Simulation summary

Ag2SnSe3 [Cmc21] by HSE06 hybrid DFT → computed E_gap 0.8 eV; vs experimental value: Ag2SnSe3 (phase not stated): band gap = 0.81 eV (293 K, photoelectric measurements)